Computed values

With LAK on r²SCAN geometries, we obtain for R3m-phase InGaZnO4 doped on the Zn site at B/(B + Zn) = 11.1 at.% (1.4×10²¹ B atoms/cm³) (crystal with Ga and Zn in separate layers, periodic array of neutral dopants, at the undoped r2SCAN lattice, site symmetry m, no spin-orbit coupling) (remark: the same calculation in HSE06 missed its lab check; another form is close in energy, and other methods may prefer it) a computed Δ(EC − EV) on doping for the host-like band edges of 0.013 eV.
With LAK on r²SCAN geometries, we obtain for ZnTe (F-43m) at a substitutional As doping level of 2.8×10²⁰ cm⁻³ (Te-site dopant fraction x = 1.56%) (periodic array of neutral dopants, at the undoped r2SCAN+rVV10 lattice, no spin-orbit coupling) (remark: the same calculation in HSE06 missed its lab check) a computed Δ(EC − EV) on doping for the host-like band edges of -0.041 eV.